Calculated properties

* supported Ag cluster (6 atoms) on clean TiO2(110) in the rutile structure, unreacted with the surface: r2SCAN+rVV10 (remark: this method missed its lab check; the program warned about an electronic state; depends on the slab's thickness) energy of the heaped or upright form less the flat-lying form -0.16 eV
* amorphous mixed oxide of indium, gallium and zinc in the atomic proportions 3:1:1, In atom (bonded to 5 O; 3.88 Å from the defect) at an O vacancy (charge 0; the missing O was bonded to 2 In and 1 Ga; nearest metals In at 1.4 Å, Ga at 1.8 Å, In at 2.9 Å, In at 3.3 Å and Zn at 3.5 Å): LAK on r2SCAN geometries (remark: such values missed their lab check, which had only other elements; a learned potential made the glass; includes a lasting rearrangement of the glass) quadrupole coupling C_Q of ¹¹⁵In 305 MHz
* near-interface Ge vacancy in SiO2/Si0.75Ge0.25(110) (Si0.75Ge0.25 pseudomorphic to Si), 2.8 Å into the Si0.75Ge0.25 from interface 1, at a site bonded to 4 Si: HSE06 hybrid DFT (remark: one site in one model; the defect moves or rebonds away from this site; its rebonding leaves an atom further out short of a bond) net spin moment (charge state -3) 1 μB, shortest distance across the vacancy, Si-Si (charge state -3) 2.37 Å, largest Hirshfeld spin of one atom, on Si (charge state -3) 0.28 μB
* atomic nitrogen adsorbed on the aluminum-terminated (110) surface of Al3Ti, the most weakly bound atom of an adsorbed layer of 10.0 N atoms/nm² (7 per cell), with the others left on the surface, most stable site: rev-vdW-DF2 (remark: the layer reconstructs the surface, and other reconstructions may be lower; metastable, as a structure with a displaced host atom lies over 1 eV lower) height of N above the clean surface's top atoms 0.52 Å, distance from N to the nearest Al 1.80 Å, distance from N to the nearest Ti 1.86 Å, distance from N to the nearest other N of the layer 2.74 Å, Bader charge of N -1.95 e
* gaseous Cu(PH3), name: (phosphine)copper: binary-encounter-Bethe (BEB) theory on G0W0 levels//ωB97X-D3(BJ) (remark: not checked against measurements) peak total electron-impact ionization cross section 9.88 Å², electron energy at the peak of the ionization cross section 68 eV
* As_Ga defect near the Al2O3-on-In0.5Ga0.5As(110) interface, 9.1 Å into the In0.5Ga0.5As from interface 2, the lower (110) face of In0.5Ga0.5As against Al2O3, at a site bonded to 4 As, Fermi level at the VBM of In0.5Ga0.5As, against grey As and α-Ga: HISS (remark: one site in one model; a hybrid's energy for a metal is a doubtful reference; not checked against measurements) formation energy (charge +2) 1.59 eV, formation energy (charge +1) 1.91 eV, formation energy (charge 0) 2.60 eV
* N2H4* → NH2NH* + H* on Mo(321) already carrying 3.0 × 10¹⁴ (CH3)3CN/cm², 1.67 nm² cell: harmonic transition-state theory on optB88-vdW//rev-vdW-DF2 (remark: the same calculation in rev-vdW-DF2 missed its lab check on clean surfaces' barriers; the layer has a lower arrangement that the search missed; the search may have missed a lower arrangement of the layer) log10 of the forward rate constant in s⁻¹ (200 °C) 8.9, log10 of the forward rate constant in s⁻¹ (300 °C) 9.7, log10 of the forward rate constant in s⁻¹ (400 °C) 10.3
* thermal ALD of Co on Co(0001) from CoH(PF3)4, then N2O, doses: 10 Pa for 2 s then 100 Pa for 10 s, with 5 s purges: a mean-field microkinetic model on r2SCAN+rVV10//rev-vdW-DF2 (worse than guessing on published processes) (remark: this model missed its lab check; no growth of Co, with solid Co3O4 favoured; that may be false, as this functional puts deposition too far uphill) net Co growth per cycle (100 °C) 0.00 atoms/nm², net Co growth per cycle (200 °C) 0.15 atoms/nm²
* w-AlN, S_N-O_N, charge 0, C1 symmetry: r2SCAN meta-GGA mean distance from O to 2 Al neighbours (for the defect's O) 1.774 Å, net spin moment 0 μB
* cubic BN, C_N-Be_B, charge -1, spin 1/2, about C3v symmetry, nucleus: N with 4 B at 1.55 to 1.59 Å, 2.45 Å from the atom with the most spin, mean of 3 alike: r2SCAN on HSE06 geometries quadrupole coupling eQVzz/h of ¹⁴N 0.08 MHz, net spin on the atom (in its Voronoi cell) 0.048 electrons
* amorphous In-Ga-Zn oxide (In:Ga:Zn = 2:3:1), Ga atom (bonded to 5 O at 1.86 to 1.95 Å), defect-free, quenched sample 8: r2SCAN with semicore states (remark: such values missed their lab check; a learned potential made the glass) quadrupole coupling C_Q of ⁷¹Ga 18.2 MHz
* CH3CCHNCH3(ads) → CH3NCHCCH2(ads) + H(ads) on Al/Cu-terminated θ-CuAl2(101): optB88-vdW//rev-vdW-DF2 (remark: the same calculation in rev-vdW-DF2 missed its lab check; the surface itself rearranges) activation barrier from the adsorbed reactant 1.32 eV